DFT results

Compound & Space group & Theory & Remark & Result \\
\hline
cubic antiperovskite Sr$_{3}$PbO & - & WC & doubtful & shear modulus (Hill average) 35.31 GPa; Young's modulus (Hill average) 84.71 GPa; elastic constant C11 85.90 GPa; elastic constant C12 27.52 GPa; elastic constant C44 40.10 GPa; Poisson's ratio (Hill average) 0.200 \\
SnPb$_{2}$O$_{6}$ & No. 12 & mBJ & doubtful & hole mass (harmonic mean over directions) 2.422 m_e \\